Simulation summary

Formula; System; Functional; Remark; Reaction energy, ΔE [eV]
regular silicon-silicon bond near the interface of SiO2 with (001) silicon (structural model 2); 1.9 Å into the Si from interface 1, total charge 0, reaction: Si-Si + NH3 → Si-NH2 + H-Si; r²SCAN+rVV10; "one path at one site in one model; an end point may not be fully relaxed; the path dips below its start; not checked against measurements"; -0.03
a regular Si-N bond near the interface of Si3N4 on the polar faces of Al0.25Ga0.75N; 1.1 Å into the amorphous Si3N4 from interface 2, the N face, (000-1), of Al0.25Ga0.75N against Si3N4, total charge 0, reaction: Si-N + H2O → Si-OH + H-N; r2SCAN meta-GGA; "one path at one site in one model; the bonds that change differ from those named; an end point may not be fully relaxed; may include a change elsewhere in the stack; the path dips below its end; not checked against measurements"; -0.09
near-interface O vacancy in GeO2/Ge(001); 0.6 Å into the amorphous GeO2 from interface 1, total charge 0, reaction: among the atoms of Ge-Ge + HCl, a step that breaks Ge-Ge and O-H and forms Ge-Cl, Ge-O, Ge-H and Ge-O; RPBE; "one path at one site in one model; may include a change elsewhere in the stack; not checked against measurements"; -1.39
Si dangling bond backed by C_2O in the interface region of SiO2 on the 3C-SiC(001) substrate; 0.8 Å into the 3C-SiC from interface 1, total charge +1, reaction: Si-H + H in a bond of the channel → bare Si + H2; HSE06 hybrid DFT; "one path at one site in one model; the bonds that change differ from those named; an end point may not be fully relaxed; this method missed its lab check"; 0.20
a Si dangling bond (backed by three O) near the interface of SiO2 on Si0.75Ge0.25(110) strained to Si; 4.3 Å into the amorphous SiO2 from interface 2, total charge 0, reaction: Si-H + NH3 → Si-NH2 + H2; r2SCAN meta-GGA; "one path at one site in one model; an end point may not be fully relaxed; may include a change elsewhere in the stack; the path dips below its start; the path dips below its end; the reactants have a lower arrangement; not checked against measurements"; -0.59
host oxygen atom close to the Si4O5N2/Si(001) interface; 0.6 Å into the Si from interface 2, total charge +1, reaction: H in a bond of the channel → H on the interface's O; HSE06 hybrid DFT; "one path at one site in one model; an end point may not be fully relaxed; the path dips below its end; the reactants have a lower arrangement; not checked against measurements"; 0.07